DFT results

A gain peak (mostly the O-H stretch of hydrogen-bonded OH bonded to Si; the 2nd highest in wavenumber of 3 such) in the infrared difference spectrum (after less before, reacting groups only, field normal to the surface, 20 cm-1 line width) of the step O-H* + Si(nPr)(OMe)3 → O-Si(OMe)3* + C3H8 on alpha-cristobalite SiO$_2$ (101) surface carrying 4.9 × 10¹⁴ single silanols/cm² (1.6 nm² surface cell) was studied in r2SCAN+rVV10 (remark: not checked against measurements; the product may have lower forms), where its IR intensity gain per cell, expressed as a single line of equal peak height equals 120 km/mol.
Within r2SCAN+rVV10, a gain peak (mostly the Si-H stretch of SiH2 bonded to Cl and Si; the higher in wavenumber of 2 such) in the infrared difference spectrum (after less before, reacting groups only, field normal to the surface, 20 cm-1 line width) of the step SiH3Cl(g) → SiH2Cl* + H* (at the two atoms of one dimer (bare Si and bare Si)) on bare silicon (001) surface with a 2×1 reconstruction (2.4 nm² surface cell) (remark: not checked against measurements; the product may have lower forms) is found to have an IR intensity gain per cell, expressed as a single line of equal peak height of 22 km/mol.